DFT results

the reaction AlH2(N(CH3)2)* → AlH2* + N(CH3)2* on Al/Ru-terminated RuAl(110); optB88-vdW//rev-vdW-DF2 (remark: the same calculation in rev-vdW-DF2 missed its lab check); reaction barrier measured from the adsorbed reactant 1.02 eV; E_TS − E(gas-phase reactant) -2.64 eV
the reaction MoCp(CO)2(NO)* → MoCp(CO)2* + NO* on Mo(321) precovered with 10.8 NH per nm², 1.67 nm² cell; r²SCAN+rVV10//rev-vdW-DF2 (remark: the same calculation in rev-vdW-DF2 missed its lab check on clean surfaces' barriers; the surface itself rearranges; an adsorbed state may be short-lived; it may split as it lands; the barrier may be far too high, as the path may not begin at the reactant's lowest pose; only an estimate, as no saddle converged); reaction barrier measured from the adsorbed reactant 0.47 eV
reaction SiHCl3* → SiHCl2* + Cl* on Si-terminated MnP-type RhSi(011) (axes b < a < c) precovered with 3.8 PF3 per nm², 1.58 nm² of surface per periodic cell; RPBE//rev-vdW-DF2 (remark: the reactant is unbound in this method, so this means little); reaction barrier measured from the adsorbed reactant 2.19 eV
Co(CH2CHCH2)(CO)3* dissociation to Co(CH2CHCH)(CO)3* + H* on the Co/Si termination of CoSi(100), H-precovered at 15.4 nm⁻², 1.56 nm² of surface per periodic cell; RPBE//rev-vdW-DF2 (remark: an adsorbed state may be short-lived; the reactant is unbound in this method, so this means little); reaction barrier measured from the adsorbed reactant 0.72 eV
the reaction SiF2CH3* → SiFCH3* + F* on Co/Si-terminated CoSi2(110); optB88-vdW//rev-vdW-DF2 (remark: the same calculation in rev-vdW-DF2 missed its lab check); reaction barrier measured from the adsorbed reactant 0.46 eV
reaction Ir(C2H4)2(Cp)* → Ir(C2H4)2* + (Cp)* on Ir(211) precovered with 5.5 H per nm², 1.82 nm² of surface per periodic cell; RPBE//rev-vdW-DF2 (remark: an adsorbate's ring lies on the surface, and has nearly left its metal; the barrier may be far too high, as the path may not begin at the reactant's lowest pose); reaction barrier measured from the adsorbed reactant 1.58 eV
reaction AlH2(Cp)* → AlH(Cp)* + H* on Al-terminated Ni2Al3(10-11); optB88-vdW//rev-vdW-DF2 (remark: the same calculation in rev-vdW-DF2 missed its lab check; an adsorbate's ring lies on the surface, and has nearly left its metal); reaction barrier measured from the adsorbed reactant 0.53 eV
decomposition of CH2NH2* into CHNH2* and H* over Ni/Si-terminated NiSi(010) (lattice constants ordered b < a < c); optB88-vdW//rev-vdW-DF2 (remark: the same calculation in rev-vdW-DF2 missed its lab check); reaction barrier measured from the adsorbed reactant 1.41 eV
reaction Ru(MeCp)2* → Ru(cyclo[C(CH2)CHCHCHCH])(MeCp)* + H* on Ru(0001) precovered with 1.3 (MeCp) per nm², 1.59 nm² of surface per periodic cell; optB88-vdW//rev-vdW-DF2 (remark: the same calculation in rev-vdW-DF2 missed its lab check on clean surfaces' barriers); reaction barrier measured from the adsorbed reactant 0.74 eV; transition-state energy relative to that on the clean surface, both referenced to the gas phase 0.44 eV
the reaction AlCpI2* → AlCpI* + I* on Al-terminated D023-ZrAl3(110); optB88-vdW//rev-vdW-DF2 (remark: the same calculation in rev-vdW-DF2 missed its lab check); reaction barrier measured from the adsorbed reactant 0.07 eV; E_TS − E(gas-phase reactant) -2.40 eV
the reaction SiHOC(CH3)(CHC(CH3)(O))* → SiOC(CH3)(CHC(CH3)(O))* + H* on Rh(100); optB88-vdW//rev-vdW-DF2 (remark: the same calculation in rev-vdW-DF2 missed its lab check; the path may rise further; only an estimate, as no saddle converged); reaction barrier measured from the adsorbed reactant 0.58 eV
reaction MoH2Cp2* → MoHCp2* + H* on Mo/N-terminated β-Mo2N(001); r²SCAN+rVV10//rev-vdW-DF2 (remark: the same calculation in rev-vdW-DF2 missed its lab check; an adsorbate's ring lies on the surface, and has nearly left its metal; it probably has a faster way to split); reaction barrier measured from the adsorbed reactant 0.45 eV
dissociation of adsorbed CH2C(CH2)NCHCHN into adsorbed CH2C(CH2)N and CHCHN on the Al-terminated NiAl(100) surface; r²SCAN+rVV10//rev-vdW-DF2 (remark: the same calculation in rev-vdW-DF2 missed its lab check); reaction barrier measured from the adsorbed reactant 1.37 eV
the reaction AlH2(N(CH3)2)* → AlH(N(CH3)2)* + H* on Al/Cu-terminated η2-CuAl(001) (axes b < c < a); r²SCAN+rVV10//rev-vdW-DF2 (remark: the same calculation in rev-vdW-DF2 missed its lab check); reaction barrier measured from the adsorbed reactant 0.69 eV; E_TS − E(gas-phase reactant) -2.21 eV
Br elimination from adsorbed SiBrCl2 to adsorbed SiCl2 on Si-terminated ZrSi2(021) (lattice axes c < a < b); RPBE//rev-vdW-DF2; reaction barrier measured from the adsorbed reactant 0.47 eV
formation of AlI2* and I* from AlI3* on the Al/Ir-terminated IrAl(110) slab with Al preadsorbed at an areal density of 3.9 nm⁻², 1.02 nm² of surface per periodic cell; rev-vdW-DF2 (remark: this method missed its lab check on clean surfaces' barriers; it may split as it lands); reaction barrier measured from the adsorbed reactant 0.06 eV